{"formula": "Ag2 Co3 Ni3", "sg": "#156", "xc": "EAM (force field)", "bulk modulus [GPa]": 132}
{"formula": "Au2 Tl1 Y1", "sg": "#225", "xc": "PET-OMat-S (machine-learned potential)", "second-order elastic constant C11 [GPa]": 56.79, "second-order elastic constant C12 [GPa]": 62.19, "second-order elastic constant C44 [GPa]": 10.84}
{"formula": "Ba1 O6 Sr2 Zn3", "sg": "#5", "xc": "r²SCAN", "remark": "doubtful", "m_h* (harmonic average over directions) [m_e]": 2.407}
{"formula": "Au3 Hf1", "sg": "#139", "xc": "PBEsol", "density of states within about 0.2 eV of the Fermi energy [states/eV per atom]": 0.471, "average electron speed at the Fermi level [10⁵ m/s]": 6.132, "Hill-averaged shear modulus G_H [GPa]": 46.71, "VRH-averaged elastic modulus E [GPa]": 128.8, "second-order elastic constant C11 [GPa]": 222.9, "second-order elastic constant C12 [GPa]": 140.0}
{"formula": "Hg1 Mg2 Se8 Zn5", "sg": "#156", "xc": "PBEsol", "V/N [Å³/atom]": 24}
{"formula": "Al1 Nb1 O4", "sg": "#13", "xc": "LDA", "remark": "doubtful", "m_h* (harmonic average over directions) [m_e]": 2.007}
{"formula": "Be4 Cd2 S3 Se3", "sg": "#156", "xc": "PBEsol", "second-order elastic constant C13 [GPa]": 43.07, "second-order elastic constant C33 [GPa]": 166.7, "second-order elastic constant C44 [GPa]": 29.18, "Voigt-Reuss-Hill Poisson ratio ν_VRH": 0.291, "speed of sound (longitudinal, polycrystalline) [km s⁻¹]": 5.190, "v_t (polycrystal) [km s⁻¹]": 2.816}
{"formula": "3R-MoS2", "sg": "#160", "xc": "evGW0@r2SCAN", "computed bandgap [eV]": 1.4}
{"formula": "TiSnTaSe6", "sg": "P3m1", "case": "+2% biaxial strain in the (10-10) plane, other dimensions held", "xc": "revTPSS", "density of states within about 0.2 eV of the Fermi energy [states/eV per atom]": 0.352}
{"formula": "Ag2 Al2 S3 Se1", "sg": "#5", "xc": "mTASK", "CBM effective mass [m_e]": 0.27}
{"formula": "Mg2 Pb1 S2 Se2 Sn1", "sg": "#8", "case": "uniaxially strained by -2% along [001]", "xc": "r²SCAN", "d_max from Pb to its first coordination shell [Å]": 3.263, "avg. transverse strain ε_T [%]": 0.578}
{"formula": "GaAl2P3", "sg": "P3m1", "case": "+3% uniaxial strain along [0001], other dimensions held", "xc": "rSCAN", "computed bandgap [eV]": 1.8}
{"formula": "LiLaYC3O9F", "sg": "P3m1", "xc": "PBEsol", "bulk modulus [GPa]": 103}
{"formula": "PdGa2F6", "sg": "Fm-3m", "xc": "mBJ", "m_h* (harmonic average over directions) [m_e]": 2.312}
{"formula": "N3 Nb2 V1", "sg": "#38", "xc": "PBEsol", "a [Å]": 2.787, "b-axis lattice constant [Å]": 2.874, "unit-cell edge length c [Å]": 14.88, "density [g/cc]": 7.769, "mean distance to the closest neighbouring atom [Å]": 2.146}
{"formula": "RbKS", "sg": "Pnma", "xc": "PBEsol", "formation energy from the elements [eV atom⁻¹]": -1.1}